Computed values

Within r²SCAN+rVV10, HfCp(NMe2)3 adsorbed on bare Si(100), with buckled dimers (p(2×2)) (coverage 0.85 per nm², intact) (remark: partly dissociated, with a bond stretched by over 18%) is found to have a shortest bond from adsorbate Hf to surface Si of 2.98 Å, a shortest bond from adsorbate N to surface Si of 1.86 Å, a largest-magnitude change in Hf-N bond length on adsorption (signed) of 0.465 Å, a largest-magnitude change in Hf-C bond length on adsorption (signed) of 0.068 Å and a largest-magnitude change in C-N bond length on adsorption (signed) of 0.037 Å. Hf(cyclo[CCHCHCHCH])Cl3 adsorbed on Si-terminated HfSi(210) (axes b < c < a) was studied in rev-vdW-DF2, where its shortest Hf–Si bond length between adsorbate and surface equals 2.56 Å, its shortest hafnium-hafnium bond from adsorbate to surface equals 3.14 Å, its shortest C–Si bond length between adsorbate and surface equals 1.99 Å, its shortest C–Hf bond length between adsorbate and surface equals 2.50 Å, its shortest H–Hf bond length between adsorbate and surface equals 2.30 Å and its shortest Cl–Hf bond length between adsorbate and surface equals 2.62 Å.